Crystal  Space group  Theory  Rigidity modulus [GPa]  Modulus of elasticity in tension [GPa]  measured
Ti3Zr2Ge4  #14  r2SCAN  93.1  229  -
CoNi  Fd-3m  r2SCAN  84  223  CoNi (fcc, Fm-3m): shear modulus = 69.6 GPa, Young's modulus = 183.4 GPa (tensile test)
GaV8  #148  r2SCAN  52  140  -
Ru3MnY2  #194  r2SCAN  30  85  -
BaCaMgP2  Cmc21  r2SCAN+rVV10  33  80  -
LiGeBO4  #82  r2SCAN  63  156  -
Gd(C6H4O3N)(SO4)·2H2O  #2  r2SCAN+rVV10  11  29  -
Ga2Fe6B  #225  r2SCAN  30  83  -
MnCu2I4  #121  r2SCAN+U  10  26  -
Al2Fe6B  #225  r2SCAN  22  63  -
ReMnPb2O6  #107  r2SCAN+U  33  87  -
AlGaMgTe4  #82  r2SCAN  17  43  -
Li2Ca2P6O18·8H2O  #2  r2SCAN+rVV10  21  55  -
Li3TeSe3Cl  R3m  r2SCAN+rVV10  7  18  -
defect chalcopyrite Ga2MgSe4  -  r2SCAN  21  53  -
Cr3BO6  #62  r2SCAN  123  310  -
Ni2NbSe3  #11  r2SCAN  17  42  -
FeNi2B  Pnma  r2SCAN  80  214  -
Mn3Fe  Immm  r2SCAN  77  180  -
Li2S2O7  #62  r2SCAN  22  55  -
MgK2GeSe4  #121  r2SCAN+rVV10  17  42  -
Ni6AlGe  P4/mmm  r2SCAN  104  268  -
Suzuki-type MgNa6Cl8  -  r2SCAN  15  37  -
chalcopyrite ZnSnAs2  I-42d  r2SCAN  36  90  Young's modulus = 98 GPa
Pd2B  #58  r2SCAN  49  136  -
TlPbSe2  Pmmn  r2SCAN+rVV10  17  45  -
α-Al2O3  #167  r2SCAN  164.9  407  shear modulus = 162 GPa (corundum), Young's modulus = 370 GPa (ceramic, 99.5% dense)
monoclinic NbAlO4  -  r2SCAN  82  216  -
Al2Mg2S5  #164  r2SCAN+rVV10  27  67  -
Cr6O11  #2  r2SCAN+U+rVV10  117  299  -
AlCuGeTe4  #82  r2SCAN+rVV10  24  59  -
Tb4CdS2  Cmcm  r2SCAN  35  90  -